Computed values

formula	symmetry	functional	remark	result	observed
Re2Ni2Ir	Cmcm	r2SCAN	-	density 17.56 g/cm³; cohesive energy 6.39 eV/atom; states at Fermi level 0.51 per eV per atom	-
SrCa₂Ga₆	P6/mmm, no. 191	r2SCAN	-	net magnetic moment 0.00 μB/atom	-
KVBr₃	P6₃/mmc, no. 194	r2SCAN	-	calculated least direct gap 2.47 eV	-
KGd₄O₂N₃	R3̄m, no. 166	r2SCAN	the magnetic order is undecided	largest atomic moment 6.92 μB; magnetisation 2.05 T; lead of parallel spins over the best other order 0.0 meV per magnetic atom	-
Na₄AgHgF₈	Cmmm, no. 65	r2SCAN	-	calculated least direct gap 0.66 eV	-
TlVO₃	Pbcm, no. 57	r2SCAN+rVV10	-	formation energy -2.12 eV/atom	-
YSiTe₃	R3̄, no. 148	r2SCAN+rVV10	-	density 5.01 g/cm³; cohesive energy 4.24 eV/atom	-
CaBiO2I	I4mm	HSE06 with spin-orbit coupling	-	excess of the least direct gap over the band gap by HSE06 with spin-orbit coupling 0.18 eV; narrowing of HSE06's band gap by spin-orbit coupling 0.47 eV	-
AcTeBr	P4/nmm, no. 129	r2SCAN+D4	-	volume 32.9 Å³/atom	-
LiBO₂	P2₁, no. 4	r2SCAN	-	formation energy -2.54 eV/atom	LiBO2 (P21/c): formation enthalpy -1032.2 kJ/mol (298.15 K)
Ra₂BaUO₆	P1, no. 1	r2SCAN	-	volume 21.1 Å³/atom	-
MnNbO4	Pc	r2SCAN+U	-	formation energy -2.57 eV/atom	-
YFe₂O₄	R3̄m, no. 166	r2SCAN	-	calculated band gap 0.00 eV	-
TiCo₃Si₂	P6/mmm, no. 191	PBE	-	formation energy -0.52 eV/atom	-
SrSnN₂	Pbca, no. 61	HSE06	-	calculated band gap 2.28 eV	-
Pr₂AuSb₄	P4̄m2, no. 115	PBEsol	4f moments left out	net magnetic moment 0.00 μB/atom	-